formula; system; functional; C_Q(¹⁷O) [MHz]; Voronoi spin population of the atom [electrons]
alpha-aluminum(III) oxide; calcium dopant on an aluminum site adjacent to a missing oxygen atom (Ca_{Al}–v_{O}), charge 0, spin 1/2, about C1 symmetry, nucleus: O with 4 Al at 1.85 to 1.98 Å, 1.96 Å from the atom with the most spin; r²SCAN on HSE06 geometries; 2.55; 0.049
baddeleyite-type hafnium(IV) oxide; niobium dopant on a hafnium site adjacent to a scandium dopant on a hafnium site (Nb_{Hf}–Sc_{Hf}), charge +1, spin 1/2, about C1 symmetry, nucleus: O with 2 Hf at 2.04 Å and 1 Sc at 2.13 Å, 2.71 Å from the atom with the most spin; r²SCAN on HSE06 geometries; 1.24; 0.077